Calculated properties

Q: What does SCAN give for Al3P2As (P3m1) (+0.8% biaxial strain in the (0001) plane)?
A: The harmonic average of the effective mass of holes over crystal directions is 0.327 mₑ, the strain energy is 1.591 meV per atom and the half-trace of the in-plane stress tensor (compression negative) is 1.518 GPa.

Q: What does SCAN give for HfSrSi3O9 (#188)?
A: The harmonic average of the effective mass of holes over crystal directions is 2.817 mₑ.

Task: estimate the PBE+D3(BJ) result for W3MoS8 (#44) (-0.8% (001) biaxial strain).
Answer: harmonic average of the effective mass of holes over crystal directions 0.639 mₑ, strain energy 1.299 meV per atom and half-trace of the in-plane stress tensor (compression negative) -1.355 GPa

Q: What does GGA-PBE give for CaCO3 (#62) (remark: doubtful)?
A: The harmonic average of the effective mass of holes over crystal directions is 2.870 mₑ.

Q: What does GGA-PBEsol give for GaSc2Y2N5 (#160) (-3% (0001) biaxial strain) (remark: doubtful: the gap is so narrow that the bands may be inverted)?
A: The harmonic average of the effective mass of holes over crystal directions is 0.483 mₑ.

Task: estimate the GGA-PBEsol result for La2O2Se (#164) (+0.5% (10-10) biaxial strain).
Answer: harmonic average of the effective mass of holes over crystal directions 0.947 mₑ, strain energy 0.461 meV per atom and half-trace of the in-plane stress tensor (compression negative) 0.828 GPa

Task: estimate the rev-vdW-DF2 result for PbO (Cmce).
Answer: harmonic average of the effective mass of holes over crystal directions 2.674 mₑ

Task: estimate the PBE+D3(BJ) result for lithium formate monohydrate (LiCH3O3) (remark: doubtful).
Answer: harmonic average of the effective mass of holes over crystal directions 5.610 mₑ

Q: What does GGA-PBEsol give for LuLa5O9 (#8) (remark: doubtful)?
A: The harmonic average of the effective mass of holes over crystal directions is 2.863 mₑ.

Task: estimate the r2SCAN+D3(BJ) result for ZnSnO2 (P4mm).
Answer: harmonic average of the effective mass of holes over crystal directions 1.846 mₑ

Q: What does vdW-DF-cx give for Zn5Mg2O7 (#160)?
A: The harmonic average of the effective mass of holes over crystal directions is 0.806 mₑ.

Task: estimate the GFN1-xTB (tight binding) result for Ti3HfO8 (#71) (+1.5% (001) biaxial strain).
Answer: harmonic average of the effective mass of holes over crystal directions 0.812 mₑ, strain energy 4.843 meV per atom and half-trace of the in-plane stress tensor (compression negative) 5.140 GPa

Task: estimate the r²SCAN result for K2GeF6 (#164) (ε_[0001] = +1.5%, uniaxial) (remark: doubtful).
Answer: harmonic average of the effective mass of holes over crystal directions 6.584 mₑ

Task: estimate the GGA-PBEsol result for NaLiAl2S4 (C2221).
Answer: harmonic average of the effective mass of holes over crystal directions 1.081 mₑ, shear modulus (VRH average) 12.28 GPa, modulus of elasticity (Hill average) 33.02 GPa, Poisson's ratio (Voigt–Reuss–Hill average) 0.344 and longitudinal sound speed in the polycrystalline material 5.045 km/s

Q: What does r2SCAN+D3(BJ) give for Sn3S2Se4 (#156) (ε_[1-100] = -0.75%, uniaxial)?
A: The harmonic average of the effective mass of holes over crystal directions is 0.600 mₑ, the strain energy is 0.494 meV per atom and the σ (uniaxial, tension positive) is -0.810 GPa.

Task: estimate the GGA-PBEsol result for GaYMgO4 (#107).
Answer: harmonic average of the effective mass of holes over crystal directions 1.488 mₑ

Task: estimate the r²SCAN result for SnGeO4 (#113).
Answer: harmonic average of the effective mass of holes over crystal directions 1.464 mₑ

Q: What does r2SCAN+D3(BJ) give for AlB7N8 (#25) (remark: doubtful)?
A: The harmonic average of the effective mass of holes over crystal directions is 1.267 mₑ.

Q: What does GGA-PBE give for CaNa4Te2Cl2 (#139)?
A: The harmonic average of the effective mass of holes over crystal directions is 0.625 mₑ.

Task: estimate the mBJ result for Sc2AsPO8 (#119) (-0.75% (001) biaxial strain).
Answer: harmonic average of the effective mass of holes over crystal directions 3.711 mₑ

Q: What does r²SCAN give for Ti3SrBa2O9 (#65) (-1% (001) biaxial strain) (remark: doubtful)?
A: The harmonic average of the effective mass of holes over crystal directions is 1.190 mₑ.

Q: What does r²SCAN give for MoWS4 (#6) (+0.75% (001) biaxial strain)?
A: The harmonic average of the effective mass of holes over crystal directions is 0.609 mₑ.

Task: estimate the PBE+D3(BJ) result for demicheleite-(Br) (BiSBr) (ε_[010] = +2.25%, uniaxial).
Answer: harmonic average of the effective mass of holes over crystal directions 0.753 mₑ, strain energy 1.848 meV per atom and σ (uniaxial, tension positive) 0.983 GPa

Task: estimate the GGA-PBE result for SnGeSiO6 (P2) (remark: doubtful).
Answer: harmonic average of the effective mass of holes over crystal directions 2.784 mₑ